Simulation summary

Crystal; Space group; Functional; Remark; Relative total energy (P42/mnm phase taken as zero) [meV per atom]
rock salt OZn; -; rigid-ion Morse (force field); -; -80.70
Br₂Cr; P3̄m1; r2SCAN; doubtful: it includes the strain energy of another functional's geometry; 40.76